Computed values

compound	space group	theory	remark	E$_{f}$ [eV per atom]
Al$_{4}$AsSb$_{3}$	I$\bar{4}$2m	DFT-LDA	doubtful: it includes the strain energy of another functional's geometry	-0.21
Ti3Pd3SiGe2	P-62m	mBEEF	-	-0.83
Ca$_{2}$HfO$_{4}$	Pbam	MACE-MPA-0 (machine-learned potential)	-	-3.42
Ag$_{3}$Mg$_{4}$Sn	R$\bar{3}$m	MACE-MPA-0 (machine-learned potential)	-	-0.21